Calculated properties

H⁺ release from [Rh(NH₃)(H₂O)₅]³⁺ to form [Rh(NH₃)(OH)(H₂O)₄]²⁺ in aqueous solution by ωB97M-V/SMD//B3LYP-D4 with 12 explicit outer waters (remark: this method missed its lab check; the method's mean absolute error on like measurements is 1.6 log units) → pKa at 25 °C 0.8, standard Gibbs energy of reaction at 25 °C 4.7 kJ/mol
O₂_ads → 2 O_ads on Rh(111) (PF₃ precoverage = 3.0 nm⁻²), simulation cell of 1.01 nm² in the surface plane by harmonic transition-state theory on rev-vdW-DF2 (remark: this method missed its lab check on clean surfaces' barriers; any barrier to entering the layer is left out) → log10 of the reaction probability per collision from the gas (300 °C, if the layer doesn't block it) 0.0
Cu (Fm3̄m), free-standing (110) slab, 1.14 nm thick,, 9 layers of atoms, upper face decorated with ordered oxygen adatoms at an areal density of 5.5 nm⁻² by r2SCAN → height of O above the film's highest atom 0.69 Å, shortest distance from adsorbed O to Cu 1.84 Å
solid SnF₄ (I4/mmm), etch reaction SnF4(s) + 3 C2H6(g) → SnF(C2H5)3(g) + 3 HF(g) by ωB97M-V//r²SCAN+rVV10 (remark: only r2SCAN+rVV10 has a lab check's verdict) → overall reaction energy per atom removed 3.92 eV
Pd₂Si (palladium silicide) (P6̄2m), vacancy-mediated migration of antimony, Pd-site substitutional–vacancy pair, vacancy also on the Pd site by optB86b-vdW on r²SCAN geometries (remark: not checked against measurements; the whole cell distorts, so it may depend on the cell's size; an upper bound; activation energies built on it missed their lab check) → migration barrier (within the (001) plane) 1.24 eV, upper bound on the migration barrier (in all three dimensions) 2.36 eV, top of the highest hop in which the guest moves (above the lowest guest-vacancy pair) 1.17 eV
amorphous In-Ga-Zn oxide (In:Ga:Zn = 2:3:1), O atom (bonded to 1 In and 2 Ga; 2.96 Å from the defect) at an O vacancy holding two H (charge 0; as two H on metals; the missing O was bonded to 2 In and 2 Ga; nearest metals Ga at 2.2 Å, In at 2.3 Å, In at 2.4 Å, Ga at 2.5 Å and In at 3.4 Å) by r2SCAN (remark: not checked against measurements; a learned potential made the glass; with the core hole its sign may differ) → initial-state O 1s binding-energy shift (relative to its element's mean in the defect-free film) 0.41 eV, initial-state O 1s binding-energy shift (relative to the same atom without the defect) 0.22 eV
bare rutile GeO2(110), ordered monolayer of the phosphonic acid C6H7O3P (R-PO(OH)2 → RPO3H* + H*, R = phenyl, H* on a surface anion), 2.8 molecules per nm², 1 per cell by rev-vdW-DF2 (remark: not checked against measurements; sensitive to the slab's thickness) → reaction energy per molecule (from the uncoated surface and the gas, negative if favourable) -3.25 eV, reaction energy per area (from the uncoated surface and the gas, negative if favourable) -9.1 eV/nm²
amorphous InGaZnO₄ generated with a cooling rate of 270 K/ps, O atom (neighbours Ga at 1.98 Å (which has 5 O), In at 2.07 Å (4 O), In at 2.08 Å (5 O); 3.18 Å from the defect) at an O vacancy (charge +2; the missing O was bonded to 2 In, 1 Ga and 1 Zn; nearest metals In at 2.3 Å, Zn at 2.5 Å, In at 3.0 Å, Ga at 3.3 Å and Ga at 3.4 Å) by LAK with a full core hole on r²SCAN geometries (remark: such values missed their lab check; a learned potential made the glass; includes a lasting rearrangement of the glass) → shift of the onset of the O K-edge absorption (relative to the same atom without the defect) -0.60 eV, shift of the centroid of the O K-edge absorption (relative to the same atom without the defect) 0.16 eV
O3 adsorbed on InP(100)-(2×2), ending in P dimers with one H each, coverage 0.72 per nm², reacted: split into O (on In and P) and 2 × O (on P), 2 O-O bonds opened by HSE06-D3//r²SCAN+rVV10 (remark: not checked against measurements; other products may be lower) → reactive adsorption energy from the gas (negative if exothermic) -9.87 eV
rock-salt MgO, Ga_Mg-Ti_Mg, global-minimum configuration found for each charge state by HSE06 (remark: the pair may not be bound; the supercell may bias an open shell's anisotropy; not checked against measurements) → slope of the formation energy with tensile biaxial strain in the (001) plane (charge +2, Fermi level at the valence band top, minimum over orientations) -67 meV/%, slope of the formation energy with tensile biaxial strain in the (001) plane (charge +2, Fermi level at the valence band top, maximum over orientations) -31 meV/%, slope of the formation energy with tensile strain under uniaxial stress along [110] (charge +2, Fermi level at the valence band top, minimum over orientations) -35 meV/%, slope of the formation energy with tensile strain under uniaxial stress along [110] (charge +2, Fermi level at the valence band top, maximum over orientations) -15 meV/%
amorphous oxide with a metal composition of In:Ga:Zn = 10:1:1, O atom (bonded to 3 In and 1 Ga; 3.92 Å from the defect) at interstitial H (charge -1; as a hydroxyl; nearest metals Ga at 2.4 Å, In at 2.6 Å, In at 2.7 Å, In at 2.7 Å and In at 3.2 Å) by LAK on r²SCAN geometries (remark: such values missed their lab check; a learned potential made the glass; metals trap two of the electrons, and in HSE06 such forms are almost never as stable as charge +1; includes a lasting rearrangement of the glass) → quadrupole coupling C_Q of ¹⁷O -2.62 MHz
monoclinic ZrO2 (P21/c), Ge on Zr's site next to Y on Zr's site, charge 0, spin 1/2, about C1 symmetry, nucleus: O with 3 Zr at 2.06 to 2.15 Å, 2.76 Å from the atom with the most spin by DD-PBE0 on HSE06 geometries (remark: a lower, rearranged state exists) → isotropic ¹⁷O hyperfine coupling a -3.14 MHz, axial ¹⁷O hyperfine coupling b (A∥ = a + 2b) -3.11 MHz, quadrupole coupling eQVzz/h of ¹⁷O -0.56 MHz, net spin on the atom (in its Voronoi cell) 0.017 electrons
Ru (P6₃/mmc), ordered substitutional alloy with Cr occupying 1/16 of the Ru sites, Ru₁₅Cr (P6̄m2), uncharged cell, stretched in the [0001] direction with all other strains free to relax by r2SCAN (remark: not checked against measurements; earlier instabilities weren't tested; the pure host has one before its peak) → ideal tensile strength (first peak of the true stress) 37.0 GPa, engineering tensile strain at the peak stress 12.5 %, change in the ideal tensile strength from the pure host's -18.6 %
the aqueous cleavage of the Mo-O bond of MoO2(OH)-OMoO2OH (a cluster model of MoO3) by acid hydrolysis with H3O⁺, 4 further explicit waters, etchant at 1 mol/L, hydrolysis by ωB97M-V/SMD//B3LYP-D4 (remark: this method missed its lab check; the metal has fewer neighbors than in many solids, so may react far more easily than its film; the metal may hold too few waters; ωB97M-V's barriers on metals are below measured ones; forms with a further bridge, which can be much lower, were left out) → Gibbs energy barrier at 25 °C (largest rise from the reactants or any minimum reached first) 42.8 kJ/mol, log10 of the Eyring rate per bond in s⁻¹ (25 °C, 1 mol/L of etchant) 5.3
bare bixbyite In2O3(111), etch step *OH + *OH → *O + H2O(g) (H2O forming from OH and a neighbouring OH; once the site has reacted with 2 HBr), 1.78 nm² cell by transition-state theory on HSE06-D3(BJ)//r²SCAN+rVV10 (remark: not checked against measurements; the initial surface may have a lower form; the products lie above the transition state) → log10 of the rate constant of crossing the barrier in s⁻¹ (25 °C) -11.5, log10 of the rate constant of crossing the barrier in s⁻¹ (250 °C) -1.0, log10 of the rate constant of crossing the barrier in s⁻¹ (600 °C) 4.5
wurtzite ZnO (P63mc), N on O's site next to a vacancy of Zn, net spin 0 μB at charge +3 and 1 μB at charge +2, in a metastable form at charge +2 by HISS (remark: it has rearranged away from the named sites; the same atoms are lower as another defect; one charge is never the lowest (negative U); this method missed its lab check) → transition level above valence band (+3/+2) 1.72 eV, transition level below conduction band (+3/+2) 1.74 eV
hexagonal La₂O₃, N_O-V_O, charge 0, spin 1/2, on the O site with 6 La at a mean 2.73 Å and the O site with 4 La at a mean 2.39 Å, about Cs symmetry, nucleus: N with 4 La at 2.33 to 2.41 Å, part of the defect, 4.62 Å from the atom with the most spin by PBEsol on HSE06 geometries → isotropic ¹⁴N hyperfine coupling a 0.56 MHz, axial ¹⁴N hyperfine coupling b (A∥ = a + 2b) 0.15 MHz, quadrupole coupling eQVzz/h of ¹⁴N 0.77 MHz, net spin on the atom (in its Voronoi cell) 0.023 electrons
α-cristobalite SiO2(101) with 4.9 NH2 per nm², Cl atom (in Cl5Si2; bonded to Si; one of 5 alike) of the adsorbed product of the step N-H* + Si2Cl6 → N-Si(SiCl3)Cl2* + HCl (SiCl3 = trichlorosilyl), coverage 0.61 per nm² by HSE06 ΔSCF on r²SCAN+rVV10 geometries (remark: not checked against measurements; one of several forms of this termination; the surface is metastable, as it has a lower form; the product may have lower forms) → core-level Cl 2p3/2 binding-energy shift (relative to Cl bonded to Si in gaseous Si2Cl6) -1.54 eV
Ti5Si3 (P63/mcm), Hf migration by the vacancy mechanism, on Ti's site, paired with a vacancy of Ti by optB86b-vdW on r²SCAN geometries (remark: the same calculation in r2SCAN missed its lab check; a structure wasn't relaxed in its final electronic state) → activation energy of diffusion at a fixed vacancy concentration 2.76 eV
SiH3SiH2SiH2 adsorbed on Si-terminated NbSi2(10-12) precovered with 9.1 Cl per nm², 1.53 nm² cell by rev-vdW-DF2 (remark: the surface itself rearranges; the layer rearranges into a higher form than its reference, and a lower one may exist; the layer has a lower arrangement that the search missed; the search may have missed a lower arrangement of the layer; may include a further rebuilding of the surface) → shortest bond from adsorbate Si to surface Si 2.38 Å, longest Si-H bond length within the adsorbate 1.50 Å, longest Si-Si bond length within the adsorbate 2.36 Å
reaction MoH2Cp2* → MoHCp2* + H* on Mo(321) precovered with 10.8 NH per nm², simulation cell of 1.67 nm² in the surface plane by rev-vdW-DF2 (remark: this method missed its lab check on clean surfaces' barriers; no saddle, as the path falls straight to the products) → energy of the proposed path's top relative to the gas-phase reactant -0.34 eV
V₂N (vanadium nitride) (P3̄1m), Ta_V defect, chemical-potential range limited by precipitation of the pure elements or by vacancies forming spontaneously, without other compounds as competing phases by RPBE on r²SCAN geometries (remark: not checked against measurements) → solution energy (V-rich, Ta from bulk Ta) 0.43 eV, solution energy (N-rich, Ta from bulk Ta) -0.85 eV
Ge(111) surface with each topmost Ge atom bonded to one H atom, etch step (*Ge)GeH2Cl + H2O(g) → *GeH + GeH2Cl(OH)(g) (H2O breaking the last Ge-Ge back bond), periodic slab with a lateral area of 1.25 nm² by HSE06-D3(BJ)//r²SCAN+rVV10 (remark: not checked against measurements) → adsorption energy before reaction (negative if bound) -0.22 eV, reaction energy (from the separated reactants to the separated products) 0.63 eV, reaction energy (from the separated reactants to the adsorbed products, before desorption) 0.34 eV, desorption energy of the gaseous product 0.29 eV
tetragonal P4mm PbZr₀.₅Ti₀.₅O₃(001) slab between two Co-terminated CoAl(001) contacts held at the same potential, 17 cation planes thick, ending in PbO, ordered alloy, CsCl-type CoAl strained to fit the film, abrupt single-domain model by RPBE on r²SCAN+rVV10 geometries (remark: the same calculation in r2SCAN+rVV10 missed its lab check; sensitive to spin; includes any change in the interface's bonding) → change in the electron barrier on polarization switching (pointing away from the electrode minus toward it) 0.76 eV